First-principles data

## corundum (Al2O3), substitutional Be impurity at the Al site, charge +1, spin 1, about C1 symmetry, nucleus: Al with 6 O at 1.83 to 1.99 Å, 1.87 Å from the atom with the most spin
PBEsol on HSE06 geometries results
quadrupole coupling eQVzz/h of ²⁷Al: -2.47 MHz
net spin on the atom (in its Voronoi cell): -0.004 electrons

## ZrO2 (polar orthorhombic Pca2₁) doped with In on 6.25% of the cation sublattice and charge-balanced by vacancies on 1.56% of O sites, film orientation (111), -2% biaxial strain, single quasi-random Zr30In2O63 supercell, lowest unconstrained path located for switching 32 formula units
DFT-PBEsol results
remark: not checked against measurements
switching barrier: 16.5 meV per formula unit

## antiferroelectric ZrPbO3, interstitial Na atom, chemical potentials referenced to the elemental phases
r2SCAN with HSE06 band edges results
remark: a lower state may be missing; not checked against measurements
formation energy with Fermi level in mid gap: 0.01 eV
most stable charge with Fermi level in mid gap: 1 e

## CdTe, defect pair of a Cd vacancy and an interstitial H atom, charge state +1
DFT-r2SCAN results
remark: such values missed their lab check, which had only other elements
initial-state Te 3d binding-energy shift from the perfect crystal (one atom 2.4 Å from the defect's centre): 0.81 eV
initial-state Te 3d binding-energy shift from the perfect crystal (mean over 2 atoms 2.7 Å from the defect's centre): 0.78 eV
initial-state Te 3d binding-energy shift from the perfect crystal (one atom 2.8 Å from the defect's centre): -0.26 eV
initial-state Cd 3d binding-energy shift from the perfect crystal (mean over 3 atoms 4.2 Å from the defect's centre): 0.34 eV
initial-state Cd 3d binding-energy shift from the perfect crystal (mean over 2 atoms 4.6 Å from the defect's centre): 0.06 eV
initial-state Cd 3d binding-energy shift from the perfect crystal (mean over 2 atoms 4.7 Å from the defect's centre): 0.22 eV

## BN (P63/mmc), (10-10) surface, layered hexagonal structure, 17.3 Å slab, cut between atomic planes 1.44 Å apart, with B and N outermost on both sides, reconstructed in a cell of 2.50 × 13.05 Å
r2SCAN+rVV10 results
remark: the clean faces are a reconstruction, which may need heat to form; may depend on the slab's thickness; the slab may have begun to change phase, so it may depend on the thickness; may be a surface state
depth of the highest filled level below the vacuum level: 6.32 eV

## single Zr adatom at a square-microfacet (A-type) step on the Ni(111) surface
transition-state theory on r2SCAN+rVV10 with RPBE's prefactor results
remark: this method missed its lab check on barriers; only a scale, as the barrier is under 3 kT
rate per path of hopping on the terrace (25 °C): 1.6e+11 s⁻¹
rate per path of hopping on the terrace (100 °C): 2.7e+11 s⁻¹
rate per path of hopping on the terrace (250 °C): 4.8e+11 s⁻¹
rate per path of hopping on the terrace (400 °C): 6.7e+11 s⁻¹

## beta-Ga2O3, defect pair of a substitutional Ca impurity at the Ga site and a substitutional Ge impurity at the Ga site, charge +1, spin 1/2, on the Ga site with 4 O at a mean 1.84 Å and the Ga site with 6 O at a mean 2.00 Å, about C1 symmetry, nucleus: Ca with 6 O at 2.18 to 2.31 Å, part of the defect, 2.31 Å from the atom with the most spin
r2SCAN on HSE06 geometries results
remark: the isotropic part lacks core polarization
isotropic ⁴³Ca hyperfine coupling a: 2.53 MHz
axial ⁴³Ca hyperfine coupling b (A∥ = a + 2b): -0.25 MHz

## cubic Y2O3, defect pair of a substitutional Al impurity at the Y site and a substitutional N impurity at the O site, defect charge -1, C1 point symmetry
PBEsol at r2SCAN's lattice results
mean distance from Al to 3 O neighbours (for the defect's Al): 1.913 Å
bond length N-Al (at the defect): 1.931 Å

## reaction Ru(cymene)(tmm)* → Ru(cyclo[C(C(CH3)2)CHCHC(CH3)CHCH])(tmm)* + H* on Ru(0001) precovered with 5.0 O per nm², 1.59 nm² cell, cymene: p-cymene, tmm: trimethylenemethane
harmonic transition-state theory on r2SCAN+rVV10//rev-vdW-DF2 results
remark: the same calculation in rev-vdW-DF2 missed its lab check on clean surfaces' barriers; any barrier to entering the layer is left out; may be too fast, as any rise to the separated fragments isn't counted
log10 of the reaction probability per collision from the gas (300 °C, if the layer doesn't block it): 0.0

## galena (PbS) (Fm-3m), Sb on Pb's site, in the growth that favours it most, with chemical potentials relative to the elements of 0 eV for Sb and -0.76 eV for Pb
r2SCAN+rVV10 with HSE06 band edges + a hydrogenic model with r2SCAN's band mass results
remark: not checked against measurements
formation energy with Fermi level at valence band top (charge 0): 0.75 eV

## Cp adsorbed on Si/Ti-terminated Ti5Si3(0001)
optB88-vdW//rev-vdW-DF2 results
remark: the same calculation in rev-vdW-DF2 missed its lab check; the program warned about an electronic state
formation energy (against CH4(g) and H2(g)): 3.77 eV

## amorphous In-Ga-Zn-O (In:Ga:Zn = 4:2:3), Zn atom (with a share of the trapped electrons; neighbours O at 1.91, 1.98 and 2.33 Å; nearest metal Ga at 2.50 Å; 1.72 Å from the defect) at an O vacancy (charge 0; the missing O was bonded to 1 In, 1 Ga and 2 Zn; nearest metals Ga at 1.5 Å, Zn at 1.7 Å, Zn at 2.1 Å, In at 2.4 Å and Zn at 3.4 Å)
DFT-r2SCAN results
remark: such values missed their lab check; a learned potential made the glass; the sign means little, as η is near 1
quadrupole coupling C_Q of ⁶⁷Zn: 28.7 MHz
field-gradient asymmetry η: 0.99

## bare TiN(100), surface Ti atom (bonded to 5 N, and to Si of the adsorbate; level with the adsorbate-free surface's top heavy atom) beside the adsorbed product of the step SiH4 → SiH3* + H*, coverage 0.86 per nm²
r2SCAN ΔSCF on r2SCAN+rVV10 geometries results
remark: its lab check passed, but had no case like this; the program warned about the relaxation's electronic state; its calibration, in a metal, may not carry over; the product may have lower forms
core-level Ti 2p3/2 binding energy (from the Fermi level, calibrated to one measured line): 454.88 eV

## reaction Ir(EtCp)(chd)* + O* → Ir(chd)* + cyclo[C(CH2CH3)(O)CHCHCHCH]* on Ir(211), chd: 1,3-cyclohexadiene
r2SCAN+rVV10//rev-vdW-DF2 results
remark: this method puts whole depositions too far uphill; an adsorbate's ring lies on the surface, and has nearly left its metal
reaction energy (each species adsorbed separately): -0.48 eV

## monoclinic ZrO2 (P21/c), Ge on Zr's site next to Hf on Zr's site, charge +1, spin 1/2, about C1 symmetry, nucleus: Hf with 7 O at 2.02 to 2.26 Å, part of the defect, 2.13 Å from the atom with the most spin
DD-PBE0 on HSE06 geometries results
remark: the isotropic part lacks core polarization
isotropic ¹⁷⁷Hf hyperfine coupling a: -20.3 MHz
axial ¹⁷⁷Hf hyperfine coupling b (A∥ = a + 2b): -0.66 MHz

## amorphous In-Ga-Zn-O (In:Ga:Zn = 2:1:3), In atom (bonded to 5 O; to 6 O without the defect; 2.16 Å from the defect) at an O vacancy (charge +2; the missing O was bonded to 3 In and 1 Zn; nearest metals Zn at 2.1 Å, In at 2.2 Å, In at 2.4 Å, In at 2.6 Å and In at 3.5 Å)
HSE06 on r2SCAN geometries results
remark: such values missed their lab check, which had only other elements; a learned potential made the glass; includes a lasting rearrangement of the glass
quadrupole coupling C_Q of ¹¹⁵In: 263 MHz

## amorphous oxide of In and Zn in the atomic ratio 1:1, O atom (bonded to 4 In; 2.80 Å from the defect) at an O vacancy holding two H (charge +2; as one H on metal and a hydroxyl; the missing O was bonded to 2 In and 2 Zn; nearest metals Zn at 1.9 Å, In at 2.1 Å, Zn at 2.6 Å, In at 3.0 Å and In at 3.6 Å)
HSE06 on r2SCAN geometries results
remark: such values missed their lab check; a learned potential made the glass
quadrupole coupling C_Q of ¹⁷O: 1.89 MHz

## α-quartz SiO2 (P3221), defect pair of a substitutional Al impurity at the Si site and an interstitial Cu atom, charge 0, atom: Al with 4 O at 1.70 to 1.78 Å, part of the defect
PBEsol ΔSCF on r2SCAN geometries results
remark: such values missed their lab check, which had only other elements
core-level Al 2p binding-energy shift (relative to Al on Si's site at charge -1): 1.42 eV

## rutile SnO2(110) hydroxylated to 4.7 terminal OH and 4.7 bridging OH per nm², surface O atom (bonded to H and Sn, and to Ga of the adsorbate; donating an H bond to O; 0.1 Å above the adsorbate-free surface's top heavy atom) beside the adsorbed product of the step O-GaEt2* + H2O → O-GaEt(OH)* + C2H6 (earlier: GaEt3 binds at O-H and loses Et as C2H6), adsorbate coverage of 0.78 per nm²
HSE06 ΔSCF on r2SCAN+rVV10 geometries results
remark: its lab check passed, but had no case like this; the product may have lower forms
core-level O 1s binding energy (from the vacuum level of the adsorbate-free surface, calibrated to one measured line): 537.47 eV
core-level O 1s binding-energy shift (relative to the substrate's own line): 1.44 eV

## AlFI2_ads → AlI2_ads + F_ads on aluminum-terminated Ni2Al3(10-11)
harmonic transition-state theory on rev-vdW-DF2 results
remark: this method missed its lab check on barriers
log10 of the forward rate constant in s⁻¹ (200 °C): 6.8
log10 of the forward rate constant in s⁻¹ (300 °C): 7.9
log10 of the forward rate constant in s⁻¹ (400 °C): 8.6
log10 of the backward rate constant in s⁻¹ (300 °C, per site at unit coverages): 9.9
log10 of the reaction probability per collision from the gas (300 °C): 0.0

## P42/nmc-phase Hf0.5Zr0.5O2 whose cation sites are 6.25% Ag and whose O sites are 4.69% vacant, the vacancies compensating the dopant, zero pressure, one Hf15Zr15Ag2O61 SQS
DFT (LDA) results
remark: not checked against measurements; the tetragonal cell is distorted, and is tetragonal only on average
mean optical permittivity: 5.31

## cubic Al2Pt (Fm-3m), vanadium diffusion by exchange with a vacancy, substitutional on the Al site, paired with V_Al
DFT-r2SCAN results
remark: this method missed its lab check
activation energy of diffusion at a fixed vacancy concentration: 1.08 eV

## wurtzite GaN (P63mc), Li on Ga's site next to P on N's site, in its lowest form at each charge
DFT-r2SCAN results
remark: not checked against measurements
lowest principal value of the elastic dipole (positive if it expands the crystal) (charge -1, Fermi level at the valence band top): 9.3 eV
middle principal value of the elastic dipole (positive if it expands the crystal) (charge -1, Fermi level at the valence band top): 16.6 eV
highest principal value of the elastic dipole (positive if it expands the crystal) (charge -1, Fermi level at the valence band top): 16.6 eV

## gaseous ZnMe(nBu), name: butyl(methyl)zinc
G0W0@ωB97X-D3(BJ)//ωB97X-D3(BJ) results
remark: not checked against measurements
binding energy of occupied level 8 (counted from the highest, with levels of like energy grouped): 14.3 eV
binding energy of occupied level 9 (counted from the highest, with levels of like energy grouped): 14.6 eV
binding energy of occupied level 10 (counted from the highest, with levels of like energy grouped): 15.9 eV
binding energy of occupied level 11 (counted from the highest, with levels of like energy grouped): 16.4 eV
binding energy of occupied level 12 (counted from the highest, with levels of like energy grouped): 16.6 eV
binding energy of occupied level 13 (counted from the highest, with levels of like energy grouped): 19.0 eV